Computed values

GGA-PBEsol run on BeZn4Se4Te (space group Imm2) finished: formation enthalpy = -0.60 eV/atom
r²SCAN run on Y2TiIn2 (space group Immm) (remark: doubtful: two programs disagree under PBEsol) finished: magnetic moment per atom = 0.44 μB/atom
r²SCAN run on cassiterite (SnO2), biaxially strained by +3% in the (100) plane, cell otherwise fixed finished: calculated bandgap = 1.06 eV; vs experimental value: SnO2 (P42/mnm): band gap 3.7 eV (n-type)
r²SCAN run on Mg3Er (space group Fm-3m) (remark: without LO-TO splitting) finished: highest phonon wavenumber at q = 0 (without LO–TO splitting) = 241 cm⁻¹
GGA-PBEsol run on Ga5N2AsSb2 (space group R3m) finished: formation enthalpy = 0.09 eV/atom
PET-OMAD-S (machine-learned potential) run on Mg2La2Sb2N (space group I4/mmm) (remark: without LO-TO splitting) finished: highest phonon wavenumber at q = 0 (without LO–TO splitting) = 345 cm⁻¹
r²SCAN run on ordered Mg0.25Cd0.75Te (space group I-42m) finished: wavenumber of the lowest-lying optical phonon at the Brillouin zone centre (negative if imaginary) = 39.22 cm⁻¹, average lattice thermal conductivity at 300 K = 4.810 W m⁻¹ K⁻¹, κ_L perpendicular to c at 300 K = 4.827 W m⁻¹ K⁻¹, c-axis lattice thermal conductivity at 300 K = 4.776 W m⁻¹ K⁻¹, lattice thermal conductivity (κ_xx + κ_yy + κ_zz)/3 at 300 K with one isotope per element = 4.886 W m⁻¹ K⁻¹
GGA-PBEsol run on Ag3BiS2Te2 (space group C2) finished: lattice constant a = 13.41 angstrom, unit-cell parameter b = 6.046 angstrom, c-axis length = 6.166 angstrom, theoretical density = 6.316 g/cm^3, average nearest-neighbour interatomic distance = 2.544 angstrom, angle β between the conventional lattice vectors a and c = 116.4 °
r²SCAN run on ordered Al0.2Sc0.4Ga0.4N (space group R-3m) finished: theoretical density = 5.442 g/cm^3, average nearest-neighbour interatomic distance = 2.136 angstrom, lattice constant a = 3.051 angstrom, c-axis length = 37.06 angstrom, mean bond length between the Al site and its 6 nearest neighbours = 2.095 angstrom
r²SCAN run on Hf2S (space group P63/mmc), ε_biax = +1.5% in the (0001) plane (remark: without LO-TO splitting) finished: highest phonon wavenumber at q = 0 (without LO–TO splitting) = 311 cm⁻¹
r²SCAN run on Cd2SnPbPSb3 (space group P1) finished: formation enthalpy = -0.04 eV/atom
RS-DDH run on Sn2CN4 (space group Aea2) finished: calculated bandgap = 3.70 eV
MACE-MPA-0 (machine-learned potential) run on Ca2AsSb2 (space group Immm) finished: Voigt–Reuss–Hill shear modulus = 22.21 GPa, Young's modulus (Voigt–Reuss–Hill average) = 57.39 GPa, ν (Hill average) = 0.292, longitudinal sound speed in the polycrystalline material = 3.953 km s⁻¹, isotropic aggregate V_S = 2.142 km s⁻¹, Debye temperature Θ_D from the average sound velocity = 236.2 K
HSE run on ordered NaBr0.75Cl0.25 (space group Amm2) finished: formation enthalpy = -1.73 eV/atom
r²SCAN run on Nb4VCrC2N4 (space group Cm) finished: mean separation ⟨d⟩ between vanadium and its 6 closest neighbors = 2.137 angstrom, mean separation ⟨d⟩ between chromium and its 6 closest neighbors = 2.135 angstrom
sX-LDA run on Zn2In2O5 (space group R3m) finished: calculated bandgap = 2.32 eV; vs experimental value: Zn2In2O5 (phase not stated): band gap 2.9 eV (3.6e+20 carriers per cm³)